Simulation summary

1. P/Mo(110) (single adatom): r2SCAN+rVV10 minimum adatom–Mo distance in the ground-state adsorption geometry 2.37 Å, adatom height at the lowest-energy site, relative to the outermost atom of the clean surface 1.70 Å, atoms-in-molecules (AIM) charge at the lowest-energy site -0.83 e, absolute Hirshfeld spin moment of the adatom at its most stable site 0.00 μ_B